Computed values

double perovskite RuLa2LiO6 by a test of r2SCAN's magnetic order (no splitting calculated) => average altermagnetic spin splitting (HSE06) 0.000 eV
Bi2Cs3Br9 in #155 by HSE06 => calculated electronic band gap 4.09 eV; vs experiment: Bi2Cs3Br9 (P-3m1): band gap 2.54 eV (undoped)